Simulation summary

Ga$_{2}$IrMg$_{8}$ in C2/m, #12, 193Ir Mössbauer spectroscopy by r2SCAN -> electric quadrupole splitting at the iridium nucleus -1.72 mm/s, zz component of the Ir electric-field-gradient tensor in its principal axis system -11.1 ×10²¹ V/m², Ir-site field-gradient asymmetry parameter 0.17
Ni2IrZn8 in C2/m, 193Ir Mössbauer spectrum by r2SCAN -> electric quadrupole splitting at the iridium nucleus -1.63 mm/s, zz component of the Ir electric-field-gradient tensor in its principal axis system -10.5 ×10²¹ V/m², Ir-site field-gradient asymmetry parameter 0.16